Within BEEF-vdW, NiIn2S4 (C2/m) is found to have a net magnetization of 0.00 μB/atom.
ordered CoAlSi0.25Ge0.75 (I4mm, #107) was studied in GGA-PBEsol, where its net magnetization equals 0.12 μB/atom.
Within WC, Ag2NiSn (P4/mmm) (on the lattice of Cu2NiSn) is found to have a net magnetization of 0.00 μB/atom.
Au3Ti2 (C2/m, #12) was studied in LDA, where its net magnetization equals 0.16 μB/atom.
Within r²SCAN-L, CrMo2Pt8W (I4/mmm, #139) is found to have a net magnetization of 0.09 μB/atom.
Within rev-vdW-DF2, B2 CoFe (biaxial ε∥ = +1.2%, (110) plane) is found to have a net magnetization of 2.24 μB/atom. When unstrained CoFe (CsCl type (B2), Pm-3m) is measured, the saturation moment per atom is 2.35 μB (atomically ordered).
ScSiV (P4/nmm, #129) was studied in r²SCAN, where its net magnetization equals 0.20 μB/atom.
Ca2MgO4V (Cmmm, #65) was studied in HISS (remark: not the ground state), where its net magnetization equals 0.38 μB/atom.
CrCuTe4 (P2/m) was studied in HSEsol, where its net magnetization equals 0.51 μB/atom.
Within optB88-vdW, Y6CoO12 (R-3) is found to have a net magnetization of 0.16 μB/atom.
Fe3PbSi2 (P-6m2) was studied in BEEF-vdW, where its net magnetization equals 0.79 μB/atom.
CoFeGaV (F-43m, #216) (+1.6% biaxial (001) strain at constant perpendicular cell length) was studied in LDA, where its net magnetization equals 0.22 μB/atom.
Ru3Al (Fm-3m) was studied in HSE, where its net magnetization equals 0.72 μB/atom.
Fe2Mn3Ni (C2/m, #12) was studied in rVV10 (remark: not the ground state; doubtful), where its net magnetization equals 0.29 μB/atom.
Within HSE, Li3Ru (P63/mmc) is found to have a net magnetization of 0.28 μB/atom.
CoNPdPt2 (P4/mmm, #123) was studied in WC, where its net magnetization equals 0.40 μB/atom.
Co3Fe2Sn (P-3m1, #164) was studied in HSE, where its net magnetization equals 1.83 μB/atom.
alpha-oxygen (C2/m, #12) (pressurized to 1.5 GPa) was studied in MN15-L, where its net magnetization equals 1.00 μB/atom.
Cu4MnSe4 (I-42m, #121) (pressurized to 16 GPa) was studied in LDA, where its net magnetization equals 0.33 μB/atom.
Within HSE, AgNNi3 (Pm-3m, #221) (+3% biaxial (001) strain at constant perpendicular cell length) is found to have a net magnetization of 0.28 μB/atom.
Within r²SCAN+rVV10, NiWO4 (P2/c) (+1.5% biaxial strain in the (010) plane) (remark: not the ground state) is found to have a net magnetization of 0.33 μB/atom.
NiPt (R-3m, #166) (+1% biaxial (11-20) strain at constant perpendicular cell length) was studied in r²SCAN+rVV10, where its net magnetization equals 0.57 μB/atom. As measured, unstrained NiPt (disordered, Fm-3m) has a saturation moment per atom of 0.25 μB (disordered, vibrating sample magnetometer).
Within GGA-PBEsol, Hf3Co3Ni3In2Ga (Imm2) is found to have a net magnetization of 0.04 μB/atom.
Br2CoF2K2 (C2/m, #12) was studied in GGA-PBEsol, where its net magnetization equals 0.43 μB/atom.
TiPtCu2 (P4/mmm) (on the lattice of HfPtCu2) was studied in AM05+SOC, where its net magnetization equals 0.15 μB/atom.
Within WC, Ti4Al (I4/m) (on the lattice of Zr4Al) is found to have a net magnetization of 0.17 μB/atom.
Within r²SCAN+rVV10, Ru3Cu2Ag (P3m1) (on the lattice of Ru3Ir2Ag) is found to have a net magnetization of 0.22 μB/atom.
F6NiPt (R-3, #148) (biaxial ε∥ = +0.75%, (10-10) plane) was studied in PBEsol+U, where its net magnetization equals 0.25 μB/atom. In the lab, unstrained F6NiPt (LiSbF6 type, R-3) shows a saturation moment per atom of 0.136 μB (4.2 K, magnetization vs 1/H).
Within r²SCAN, Gd3K2RbS6 (C2/m, #12) is found to have a net magnetization of 1.75 μB/atom.
Fe4Mo (I4/m, #87) was studied in optPBE-vdW, where its net magnetization equals 1.66 μB/atom.
MoRu (Pm-3m, #221) was studied in r²SCAN (remark: doubtful), where its net magnetization equals 0.61 μB/atom.
Within AM05+U, NbO7Sc2V (Cm, #8) is found to have a net magnetization of 0.18 μB/atom.